Formula  Space group  Case  Theory  Remark  Result
Ni6SnZn  P-6m2  neutral antisite zinc on the nickel sublattice (Zn(Ni)) (site 1 of 2), 24-atom supercell  r²SCAN  doubtful  spin polarisation near the Fermi level -22.97 %; net spin moment of the cell 2.258 μB
Al2Co2IrNiTi2  P-4m2  -  N12  -  spin polarisation near the Fermi level 10.07 %; largest spin moment on one atom 0.747 μB
EuIn4  -  (110)-oriented film, approx. thickness 9 Å, Mg instead of the outermost In  r²SCAN  -  spin polarisation near the Fermi level 22.34 %; largest spin moment on one atom 6.990 μB
AgCoCu4(110) slab  P4mm  film thickness 5.5 Å  HISS  doubtful  spin polarisation near the Fermi level 21.05 %
F6MgV  R-3  -  r²SCAN  -  spin polarisation near the Fermi level 100 %; largest spin moment on one atom 0.870 μB
Heusler Co2HfSn  -  -  HSE06  doubtful  spin polarisation near the Fermi level -4.97 %
CuPSiZr  P4/nmm  iron substitutional on copper (Fe(Cu)), 1 of 8 replaced  WC  -  spin polarisation near the Fermi level -29.37 %; net spin moment of the cell 1.921 μB; largest spin moment on one atom 1.848 μB
Co2Ga4IrNi(11-20) slab  R-3m  film thickness 4.1 Å  r²SCAN  doubtful  spin polarisation near the Fermi level 14.86 %